Simulation summary

Task: estimate the HSE06 ΔSCF on r2SCAN geometries result for an In atom (neighbours O at 2.09, 2.10, 2.12, 2.17 and 2.50 Å; nearest metal In at 3.18 Å; 2.4 Å from the defect) at an O vacancy (charge +2; the missing O was bonded to 3 In and 1 Zn; nearest metals In at 2.1 Å, Zn at 2.2 Å, In at 2.4 Å, In at 2.9 Å and Ga at 3.0 Å) in amorphous InGaZnO4 (remark: not checked against measurements; a learned potential made the glass; without the cell's charged background, about 0.2 eV higher per unit of positive charge).
Answer: ΔBE(In 3d) relative to the In mean in the defect-free film 0.54 eV

Task: estimate the ωB97M-V//r2SCAN+rVV10 result for the reaction O-Hf(OMe)3* + H2O → O-Hf(OH)(OMe)2* + MeOH (co-reactant's ligand exchange; following O-H* + Hf(OMe)4 → O-Hf(OMe)3* + MeOH; the grafted Hf is bonded to two O of the surface) on monoclinic HfO₂(1̄11) ALD starting surface with 2.3 terminal hydroxyls and 2.3 bridging hydroxyls (OH) per nm² (1.31 nm² cell) (remark: r2SCAN+rVV10 missed its lab check on barriers; the barrier may be largely the molecule's release from another site).
Answer: energy barrier measured from the adsorbed state 1.17 eV, TS energy vs. separated reactants -0.16 eV, barrier for the back reaction of the adsorbed products 0.40 eV and maximum uphill energy along the full pathway through desorption, from any state to any later one 1.45 eV

Task: estimate the RPBE + transition-state theory with a kT/h prefactor result for a Ga dangling bond (backed by three N) near the interface of Si3N4 on the polar faces of GaN (0.6 Å into the GaN from interface 1, the Ga face, (0001), of GaN against Si3N4, total charge 0, reaction: Ga• + H2 → Ga-H + H) (remark: one path at one site in one model; a route with other bond changes is lower; the released atom ends up bonded, not free; an end point may not be fully relaxed; not checked against measurements).
Answer: base-10 logarithm of the reverse rate constant (s⁻¹) including zero-point energy at 125 °C 10.8 and base-10 logarithm of the reverse rate constant (s⁻¹) including zero-point energy at 400 °C 11.9

Task: estimate the PBEsol result for ZnO (space group P63mc) (wurtzite structure, in shear on (10-11) along [-12-10], other stresses relaxed).
Answer: τ_true at shear strain γ = 1.4% 0.54 GPa, τ_true at shear strain γ = 3.5% 1.35 GPa, τ_true at shear strain γ = 7% 2.67 GPa, τ_true at shear strain γ = 10.5% 3.94 GPa, τ_true at shear strain γ = 14% 5.10 GPa and τ_true at shear strain γ = 17.5% 6.15 GPa

Task: estimate the transition-state theory on PBE0-D3(BJ) result for the gas-phase reaction Al(NEtMe)3 + H2O → Al(NEtMe)2(OH) + HNEtMe (remark: not checked against measurements; the saddle lies below the separated products; the reactants first form a complex; the barrier from the reactants' complex may be much higher).
Answer: log10(k′/s⁻¹), with k′ the pseudo-first-order rate constant at 100 Pa co-reactant and 300 °C 6.7 and log10(k′/s⁻¹), with k′ the pseudo-first-order rate constant at 100 Pa co-reactant and 400 °C 5.9

Task: estimate the r2SCAN result for phosphorus impurity at the Σ5 (210)[001] symmetric tilt boundary in fcc rhodium (interstitial, 3.1 solute atoms per nm²).
Answer: closest P-Rh approach 2.25 angstrom, Bader charge of the P solute 0.09 e and expansion normal to the boundary relative to the clean boundary 0.25 angstrom

Task: estimate the PBEsol ΔSCF on HSE06 geometries result for a Si atom (bonded to 4 Si at 2.35 to 2.36 Å; 9.2 Å into the Si from the interface) in a stack of atomistic model 2 of SiO₂ on the (001) surface of silicon (remark: atoms' shifts narrowly missed their lab check; one small model of the interface; the frozen core made Si's shifts 12% too large in test molecules).
Answer: Si 2p core-electron binding energy shift (ΔCEBE), with the average inside the silicon set to zero 0.01 eV, initial-state contribution to the Si 2p core-level shift relative to the mean line inside the Si 0.01 eV and final-state (relaxation) component of the Si 2p chemical shift referenced to the mean peak position inside the silicon 0.00 eV

Q: What does scalar-relativistic CCSD(T) give for a two-atom system of uncharged B and Mn in free space (lowest electronic state found, relative to the separate atoms) (remark: not checked against measurements)?
A: The V(r = 0.35 Å) is 750.8 eV, the V(r = 0.4 Å) is 537.3 eV, the V(r = 0.45 Å) is 396.5 eV, the V(r = 0.5 Å) is 296.7 eV, the V(r = 0.6 Å) is 165.8 eV and the V(r = 0.7 Å) is 92.41 eV.

Q: What does r2SCAN give for a hafnium-on-aluminum substitution in wurtzite AlN (space group P6₃mc) (in its lowest form at each charge) (remark: not checked against measurements)?
A: The lowest principal value of the defect elastic dipole, q = +1, Fermi energy at the valence-band maximum (expansion positive) is 8.9 eV, the P2 (principal elastic dipole components ordered P1 ≤ P2 ≤ P3, positive = expansive), q = +1, EF = E_VBM is 8.9 eV and the highest elastic dipole principal value for the defect with charge +1, Fermi level at the top of the valence band (expansion positive) is 13.0 eV.

Q: What does r2SCAN give for an O atom (bonded to 4 In at 2.16 to 2.34 Å) in non-crystalline In₂O₃ (defect-free, quenched sample 3) (remark: such values missed their lab check; a learned potential made the glass)?
A: The ¹⁷O NMR quadrupolar coupling parameter C_Q is 2.33 MHz and the quadrupolar asymmetry is 0.72.

Task: estimate the r2SCAN+rVV10 result for the reaction [C5H7O2]* + Ru(chd)(CO)3 → [C5H7O2]Ru(chd)(CO)2* + CO (Ru(chd)(CO)3 = tricarbonyl(1,3-cyclohexadiene)ruthenium) at a full inhibitor layer of acetylacetone (enol) (bound by Hacac + NH2* → C5H7O2* + NH3; 3.4 per nm²), less one molecule per cell, on NH₂/NH-terminated amorphous Si₃N₄ (4.3 NH₂/nm², 4.3 NH/nm²) (1.16 nm² cell) (remark: not checked against measurements; a lower path may exist; from a constrained structure, not a true saddle; its edge-sharing tetrahedra may be unusually reactive; one patch of a glass that a learned potential made; the slab has a lower form).
Answer: apparent activation energy relative to the separated reactants 1.10 eV and reaction barrier from the adsorbed state 1.89 eV

Q: What does HSE06 give for interstitial fluorine in amorphous indium gallium oxide (In:Ga = 1:5) (at a site where it rests at charge -1 as a fluoride ion, with F bonded to Ga at 1.95 Å, In at 2.16 Å, Fermi level at the conduction band minimum, against ½F2) (remark: a learned potential made the glass; not checked against measurements; one site in one model)?
A: The E_form, charge state -1 is -3.75 eV.

Task: estimate the transition-state theory with Eckart tunneling on ωB97M-V//ωB97X-D3(BJ) result for the gas-phase silylation CuCl + SiH4 → Cu(SiH3) + HCl (remark: not checked against measurements).
Answer: log10 of the fraction of collisions leading to reaction at 100 °C (high-pressure limit) -15.4, log10 of the fraction of collisions leading to reaction at 200 °C (high-pressure limit) -12.7, log10 of the fraction of collisions leading to reaction at 300 °C (high-pressure limit) -10.9 and log10 of the fraction of collisions leading to reaction at 400 °C (high-pressure limit) -9.6

Q: What does r2SCAN+rVV10 give for WCl5 adsorbed on fluorinated α-Al2O3(0001), with 15.3 bridging F per nm² (coverage 0.73 per nm², intact)?
A: The surface distortion energy is 0.00 eV, the distortion energy of the adsorbate, E_dist,ads is 0.00 eV, the adsorbate-surface interaction energy relative to the deformed fragments is -0.39 eV, the non-local van der Waals contribution to the adsorption energy is -0.32 eV, the adsorption ΔZPE is 0.01 eV and the maximum adsorbate vibrational wavenumber (harmonic approximation) is 418 cm^-1.

Q: What does ωB97X-D3(BJ) give for gaseous InMe(hfac)⁺ (singlet, cation of: (hexafluoroacetylacetonato)(methyl)indium)?
A: The zero-point energy EZP is 2.842 eV.

Q: What does HSEsol give for the vacancy next to an interstitial hydrogen atom in cubic diamond (C) (in its lowest form at each charge)?
A: The relaxation volume in charge state +1 with the Fermi level at the valence band maximum is 2.0 Å3, the relaxation volume for q = +1, EF at the CBM is 2.9 Å3, the biaxial strain coefficient of the defect formation energy ((001) plane, tensile positive), lowest value over all orientations, charge state +1, Fermi energy at the valence-band edge is -107 meV/%, the upper bound over defect orientations of the formation energy change per unit tensile biaxial strain in the (001) plane, charge +1, Fermi level at VBM is -107 meV/%, the strain derivative of the defect formation energy for uniaxial stress along [110] (tensile strain positive), charge state +1, EF at the VBM, minimum over defect orientations is -113 meV/% and the maximum strain derivative of the defect formation energy over orientations, uniaxial tension along [110], charge state +1, Fermi level at the VBM is 7 meV/%.